Calculated properties

According to r²SCAN, the (100) surface plane of Au8Co [I4/mmm] (13.0 Å film) (remark: not the ground state) has a work function of 4.9 eV.